r²SCAN predicts that S at a vacancy trap on the N sublattice of TaN (space group P-6m2) (remark: not checked against measurements; the small cell strains the interstitial, raising its energy) has a log₁₀(N_vac/N_host) for a trapped S fraction of 0.5 at T = 100 °C of -120.4, a log₁₀(N_vac/N_host) for a trapped S fraction of 0.5 at T = 400 °C of -66.5 and a log₁₀(N_vac/N_host) for a trapped S fraction of 0.5 at T = 800 °C of -41.6.

PBEsol on rescaled r2SCAN geometries predicts that S trapped at a vacancy of Al in PtAl2 (space group Fm-3m) (remark: not checked against measurements; the lowest interstitial has a host atom off its site, which may take a high barrier to reach; in the undisturbed crystal it would dissolve less, bind to vacancies much more strongly and perhaps move faster) has a log₁₀(N_vac/N_host) for a trapped S fraction of 0.5 at T = 100 °C of -10.6, a log₁₀(N_vac/N_host) for a trapped S fraction of 0.5 at T = 400 °C of -5.7 and a log₁₀(N_vac/N_host) for a trapped S fraction of 0.5 at T = 800 °C of -3.5.

PBEsol on rescaled r2SCAN geometries predicts that S at a vacancy trap on the Ru sublattice of Ru2Al3 (space group I4/mmm) (remark: not checked against measurements) has a log₁₀(N_vac/N_host) for a trapped S fraction of 0.5 at T = 100 °C of -45.8, a log₁₀(N_vac/N_host) for a trapped S fraction of 0.5 at T = 400 °C of -25.7 and a log₁₀(N_vac/N_host) for a trapped S fraction of 0.5 at T = 800 °C of -16.4.